DFT results

formula, symmetry, system, theory, remark, result
the gas-phase ligand exchange SiH2(CH3)2 + SiH4 → SiH3CH3 + SiH3CH3, -, -, PBE0-D3(BJ)//ωB97X-D3(BJ), not checked against measurements, ΔH‡(298 K) relative to separated reactants on the singlet surface 270.7 kJ/mol
cubic Rh, Fm-3m, "substitutional-interstitial Cu-C pair (Cu on the Rh site), supercell, N_sites = 108", r2SCAN, not checked against measurements, E_bind for the most energetically favourable geometry found (positive if bound) 0.150 eV
Q³ α-cristobalite SiO2(101) surface (4.9 SiOH nm⁻²), -, "band of the bend of OH bonded to Hf and Si (mixed with the Si-O stretch of OH bonded to Si; bend of OH bonded to Si; 2 modes per cell) at the reacting site before the step Hf-O-H* + Ti(OMe)4 → Hf-O-Ti(OMe)3* + MeOH (earlier: HfCl4 binds at O-H and loses Cl as HCl, then H2O replaces the grafted group's Cl with OH, releasing HCl (three times)), 1.6 nm² surface cell", PBEsol, not checked against measurements, infrared intensity per cell for polarization perpendicular to the surface 210 km/mol
amorphous In-Zn-O with In:Zn = 5:1, -, metal atom (of those within 4 Å) whose 1s level changes most at interstitial H (charge +1), r2SCAN, "such values missed their lab check, which had only other elements; a learned potential made the glass; some sites include a lasting rearrangement of the glass", mean magnitude of the ¹¹⁵In quadrupolar coupling constant C_Q over the 7 sites coordinated by 6 O 137 MHz
"amorphous mixed oxide of indium, gallium and zinc in the atomic proportions 1:3:6", -, "Ga atom (with a share of the trapped electrons; neighbours O at 1.90, 1.94 and 1.99 Å; nearest metal Zn at 2.47 Å; 1.79 Å from the defect) at an O vacancy holding one H (charge -1; as H on metal; the missing O was bonded to 1 Ga and 3 Zn; nearest metals Zn at 1.7 Å, Ga at 1.8 Å, Zn at 2.1 Å, Zn at 2.1 Å and Ga at 3.4 Å)", r2SCAN, "such values missed their lab check; a learned potential made the glass; it may ionize in a larger cell; metals trap two of the electrons, and in HSE06 such forms are almost never as stable as charge +1", quadrupole interaction constant C_Q of the ⁷¹Ga nucleus -23.0 MHz; electric-field-gradient (EFG) asymmetry η 0.57
interstitial Y atom in hydrogenated amorphous carbon (a-C:H) containing 36 at.% H, -, "charge state +2, ground-state site in each structural model, averaged over models", r2SCAN, the glass is a bond-switching model; charge or spin leaves the guest in some cells, Bader partial charge of yttrium 1.93 e; total spin moment of the cell 1 μ_B
"dissociation of adsorbed C2H5 into adsorbed CH3CH and H on the C-covered, Al-terminated Al3Ti(110) surface (10.7 C nm⁻²)", -, supercell area of 1.4 nm², rev-vdW-DF2, "this method missed its lab check on clean surfaces' barriers; the surface itself rearranges; the layer rearranges into a lower form than its reference; the layer has a lower arrangement that the search missed; the barrier may be too high, as the path starts above the reactants' lowest state; counts from the reactant's rearranged layer; the top may be too high, as its layer is in a higher form than the reactant's; may include a further rebuilding of the surface", "intrinsic activation energy of the surface step, from the adsorbed reactant 1.87 eV"
"amorphous mixed oxide of indium, gallium and zinc in the atomic proportions 3:1:1", -, "O atom (bonded to 3 In and 1 Zn; 3.35 Å from the defect) at an O vacancy (charge 0; the missing O was bonded to 4 In; nearest metals In at 1.8 Å, In at 1.9 Å, In at 2.3 Å, In at 2.8 Å and Zn at 3.8 Å)", LAK on r2SCAN geometries, such values missed their lab check; a learned potential made the glass; the structure isn't a minimum in HSE06; includes a lasting rearrangement of the glass, ¹⁷O quadrupolar coupling constant C_Q -1.95 MHz
surface reaction CCHC(O)O_ads → CCHCO_ads + O_ads on single-crystal Pt(111), -, -, r2SCAN+rVV10//rev-vdW-DF2, the same calculation in rev-vdW-DF2 missed its lab check, "intrinsic activation energy of the surface step, from the adsorbed reactant 1.23 eV"
ZnF2(110), -, "ligand transfer F* + Hacac → acac* + HF, which hands acac to a top Zn atom (originally bonded to 5 F), 1.65 nm² supercell", r2SCAN+rVV10, the product has a lower form, product-state length of the new O-Zn bond 1.93 Å
OH-terminated anatase TiO2(001) (4.7 terminal OH nm⁻²), -, "O atom (in C4H13N2OTi; bonded to H and Ti; donating an H bond to O) of the adsorbed product of the step O-Ti(NMe2)3* + OH → O-Ti(NMe2)2(OH)* + NMe2 (earlier: Ti(NMe2)4 binds at O-H and loses NMe2 as HNMe2), adsorbate coverage of 0.78 per nm²", PBEsol ΔSCF on r2SCAN+rVV10 geometries, "its lab check passed, but had no case like this; the real surface's full reconstruction is left out; the product may have lower forms", "O 1s core-level binding energy (CLBE, from the surface's pre-adsorption vacuum level, aligned to one measured peak) 536.20 eV; binding energy offset of the oxygen 1s photoemission peak from the substrate's own peak 0.51 eV"
polar Pca2₁ phase of ZrO2 with 6.25 cat.% Sn, -, "(111) thin film, 0% epitaxial strain, one Zr30Sn2O64 SQS supercell, lowest unconstrained path found for ferroelectric switching of 32 f.u.", r2SCAN+rVV10, not checked against measurements, polarization switching barrier 35.6 meV per formula unit
Ti diffusion in fcc Al along the Σ3 (111) symmetric tilt grain boundary with tilt axis [1-10], -, -, r2SCAN, this method missed its lab check, E_segr vs the solute in its ground-state site in bulk Al (<0 = bound) -0.01 eV
proton dissociation step [Pt(C3H4N2)(H2O)3]^2+ <=> [Pt(C3H4N2)(OH)(H2O)2]^+ + H^+ in water, -, "ligand, in any protonation state: pyrazole", PBE0-D3(BJ)/SMD//B3LYP-D4 with 12 explicit outer waters, the same calculation in ωB97M-V/SMD missed its lab check; the method's mean absolute error on like measurements is 2.2 log units, acidity constant pK_a at 25 °C 4.3
cubic OsAl, Pm-3m, "unsupported 1.48-nm-thick nanosheet with (110) faces, made, conduction along [1-10] at 300 K, 7 atomic planes thick", PBEsol on rescaled r2SCAN geometries, not checked against measurements, G_ball/W (ΔEF = -0.2 eV) 19.2 G₀/nm; G_ball/W (ΔEF = -0.1 eV) 18.4 G₀/nm; G_ball/W (ΔEF = +0.1 eV) 17.7 G₀/nm; G_ball/W (ΔEF = +0.2 eV) 16.3 G₀/nm
rhombohedral ZnInGaO4, R3m, "oxygen-site bromine, direction-averaged, ordered crystal model, O site in a 1 Ga/3 Zn coordination shell, defect charge q = +1, phonon-electron scattering omitted", HSE06 (partly with r2SCAN force constants) + T-matrix and Boltzmann transport, "the same calculation in r2SCAN missed its lab check on dopants that give free carriers; the defect's scattering is probably a little low; the real, disordered material conducts heat much less well", defect concentration nd that lowers κL by 10% at room temperature 2.3e+19 per cm³; defect concentration nd that lowers κL by 50% at room temperature 7.8e+20 per cm³
"substrate-free HfO2 film 6 cation layers thick, cut parallel to the (101) plane of the tetragonal P42/nmc crystal", -, "indexed on a 3.6 × 3.6 × 5.2 Å cell, with 2 H2O taken up on each face, doped with 2 Al for Hf and 1 O vacancy per 45 Å² cell, dopants in the second cation layer at the face with the lower vacuum level before doping", r2SCAN+rVV10, not checked against measurements; includes the doped film's leaving its phase; sensitive to the arrangement of H, vacuum-level shift on doping at the face where the level was initially higher minus that at the face where it was initially lower 2.58 eV
cubic MgO, Fm-3m, "sodium–gallium complex (Na(Mg)–Ga(Mg)), charge 0, atom: O with 1 Ga at 2.00 Å, 4 Mg at 2.02 to 2.20 Å and 1 Na at 2.22 Å, 2.0 Å from the defect", r2SCAN ΔSCF, such values missed their lab check, O 1s core-electron binding energy shift (ΔCEBE) relative to the pristine lattice 0.04 eV; O 1s initial-state CLS vs. defect-free bulk 0.24 eV; final-state term of the O 1s CLS (referenced to the defect-free bulk) -0.20 eV
S-decorated V_O near the interface between the (100) face of orthorhombic Hf0.5Zr0.5O2 and amorphous SiO2, -, "0.7 Å deep in the o-phase Hf0.5Zr0.5O2, relative to interface 1", HISS, one site in one model; a lower state of another sort isn't counted; not checked against measurements, "passivation reaction energy (negative if exothermic) exchanging atoms with orthorhombic S8 (Fermi level at mid-gap of orthorhombic Hf0.5Zr0.5O2) 1.86 eV; passivation reaction energy (negative if exothermic) from H2S, releasing H2 (Fermi level at mid-gap of orthorhombic Hf0.5Zr0.5O2) 2.35 eV"
dangling bond of Ge3≡Ge• type near the Ge(001)/SiO2 interface, -, "1.1 Å into the Ge from interface 2, total charge 0, reaction: Ge• + H2O → Ge-OH + H", LC-ωPBE, "one path at one site in one model; the released atom ends up bonded, not free; not checked against measurements", "EIS relative to neutral DB + H2O(g) -0.22 eV; FS energy referenced to the separated reactants, neutral dangling bond and gas-phase H2O 0.76 eV"
"amorphous mixed oxide of indium, gallium and zinc in the atomic proportions 5:1:3", -, "In atom (bonded to 5 O; to 6 O without the defect; 2.68 Å from the defect) at an O vacancy with one H 2.5 Å away (charge -1; as H on metal; the missing O was bonded to 3 In and 1 Zn; the metals nearest to the vacant site are In at 1.6 Å, In at 1.8 Å, Zn at 2.7 Å, In at 2.7 Å and In at 3.3 Å)", r2SCAN, "such values missed their lab check, which had only other elements; a learned potential made the glass; metals trap two of the electrons, and in HSE06 such forms are almost never as stable as charge +1", QCC C_Q for In-115 -236 MHz; electric-field-gradient (EFG) asymmetry η 0.87
nitrogen-containing SiO2 on the (001) surface of silicon, -, O atom (bonded to 2 Si at 1.59 to 1.71 Å with an angle of 144°; 3.0 Å from the defect's centre; 1.6 Å into the amorphous SiO2 from the interface) at a regular Si-Si bond with added N (charge -1; 1.0 Å into the Si from the interface) in a stack, HSE06, one small model of the interface, q_IAO(O) in the ground state -0.91 e
amorphous Ga-Zn-O with Ga:Zn = 1:2, -, "O atom (bonded to 4 Zn; 3.33 Å from the defect) at interstitial H (charge +1; as a hydroxyl; nearest metals Zn at 2.4 Å, Zn at 2.5 Å, Zn at 2.6 Å, Zn at 3.2 Å and Zn at 3.2 Å)", HSE06 on r2SCAN geometries, "such values missed their lab check; a learned potential made the glass; the sign means little, as η is near 1", ¹⁷O quadrupolar coupling constant C_Q -2.70 MHz
amorphous In-Zn oxide (In:Zn = 1:2), -, "O atom (of a hydroxyl; neighbours Zn at 2.07 Å (which has 5 O), In at 2.25 Å (5 O), In at 2.26 Å (4 O); H at 0.993 Å; 0.99 Å from the defect) at interstitial H (charge -1; as a hydroxyl; nearest metals Zn at 2.4 Å, Zn at 2.4 Å, Zn at 2.4 Å, Zn at 2.4 Å and In at 2.5 Å)", r2SCAN ΔSCF, "a learned potential made the glass; it may ionize in a larger cell; metals trap two of the electrons, and in HSE06 such forms are almost never as stable as charge +1; without the cell's charged background, about 0.2 eV higher per unit of positive charge", O 1s XPS binding energy shift vs. the mean over O atoms in the defect-free film 1.33 eV
gas-phase dissociative ionization e⁻ + PtMe3(NH2) → PtMe2(NH2) + CH3⁺ + 2 e⁻, -, -, ωB97M-V//ωB97X-D3(BJ), not checked against measurements, thermochemical threshold at 0 K 11.72 eV
Ru(CO)5 on O-precovered Ru(0001) (10.1 O/nm²), -, supercell area of 1.59 nm², r2SCAN+rVV10//rev-vdW-DF2, the same calculation in rev-vdW-DF2 missed its lab check on clean surfaces; an adsorbed state may be short-lived, "surface binding energy of the adsorbate, Eb (negative if bound) -2.74 eV"
amorphous HfO2 with 6.7 F per nm², -, "etch step *HfF5 + HF(g) → *HfF5-F + H (on 1 O) (HF splitting its H-F bond), at a site where one Hf atom starts bonded to F at 1.89, F at 2.06, F at 2.09, F at 2.15, F at 2.16, O at 1.96 Å, 1.19 nm² cell", transition-state theory on r2SCAN+rVV10, "not checked against measurements; one patch of a glass that a learned potential made; one site of one small amorphous model; the surface is metastable, as it has a lower form", "log10 of the reaction rate per free site (s⁻¹) from the gas at 1 Torr and 600 °C 4.4; log10 of the surface reaction rate constant in s⁻¹ at 25 °C, from the adsorbed state 9.8; log10 of the surface reaction rate constant in s⁻¹ at 250 °C, from the adsorbed state 10.8; log10 of the surface reaction rate constant in s⁻¹ at 600 °C, from the adsorbed state 11.3"
Al on Ga's site with added H near the interface of amorphous SiO2 on β-Ga2O3(-201), -, 2.5 Å into β-Ga2O3 from interface 1, r2SCAN, one site in one model; not checked against measurements, passivation reaction energy (negative if exothermic) exchanging atoms with H2 molecules (Fermi level at mid-gap of β-Ga2O3) -0.88 eV
SiO2 on the polar faces of 4H-SiC, -, "interstitial H (charge +1; 1.1 Å into the amorphous SiO2 from the interface at the Si face (0001) of 4H-SiC; nearest its centre are H at 0.0 Å, C at 1.1 Å and H at 1.8 Å) in a stack", PBEsol on HSE06 geometries, atoms' shifts narrowly missed their lab check; one small model of the interface, "defect-induced C 1s BE shift in the initial-state approximation (one atom, 1.1 Å from the defect center) -0.05 eV; defect-induced Si 2p XPS binding energy shift in the initial-state approximation for the one atom of the lower-valued of 2 types located 2.5 Å from the center of the defect 0.53 eV; initial-state Si 2p core-electron binding energy shift (ΔCEBE) induced by the defect on one atom lying 2.5 Å from its centre, the higher in value of 2 classes at that radius 0.60 eV; defect-induced C 1s BE shift in the initial-state approximation (one atom, 2.8 Å from the defect center) 1.60 eV; defect-induced O 1s BE shift in the initial-state approximation (one atom, 2.8 Å from the defect center) 0.24 eV; defect-induced Si 2p BE shift in the initial-state approximation (one atom, 2.9 Å from the defect center) 1.09 eV"
gas-phase dissociative electron attachment e⁻ + Y(OH)(OiPr)2 → Y(OiPr)2⁻ + OH, -, -, PBE0-D3(BJ)//ωB97X-D3(BJ), not checked against measurements, thermochemical threshold at 0 K 4.33 eV
α-Si3N4, -, "silicon-site rhenium, 6c site, 4-fold coordinated by nitrogen, average site–N distance 1.74 Å", HSE06, "spin-orbit coupling matters here, and is left out; less sure for a partly filled d or f shell; a charge may not be stable; an unsure finite-size correction; the carriers may be the host's own; the host's gap may be too narrow", (4-/5-) thermodynamic transition level below the conduction band edge 0.04 eV
"aqueous cleavage of the Zn-O bond of Zn(OH)(H2O)2-OZn(OH)(H2O)2 (a cluster model of an oxide of In, Ga, Zn or Sn, such as IGZO or ITO) by Cl⁻", -, "3 added explicit waters, c(etchant) = 1 mol/L, via initial addition of the new group to the metal", ωB97M-V/SMD//B3LYP-D4, "this method missed its lab check; the change with temperature is unreliable; the metal has fewer neighbors than in many solids, so may react far more easily than its film; the metal may hold too few waters; ωB97M-V's barriers on metals are below measured ones; forms with a further bridge, which can be much lower, were left out", largest free energy barrier at 80 °C measured from the reactants or any preceding minimum 41.9 kJ/mol; log10 of the Eyring rate constant per bond (s⁻¹) at 80 °C and 1 M etchant 6.7